Simulation summary

Compound; Theory; Remark; Adsorption energy relative to the free atom (negative = bound) [eV]
a single Co adatom on Cu(100) with Pb in a quarter of its top layer; RPBE; "the same calculation in r2SCAN+rVV10 missed its lab check on metal adatoms; the adatom is metastable, as it's lower once it enters or rearranges the surface; the added element's arrangement is assumed"; -2.338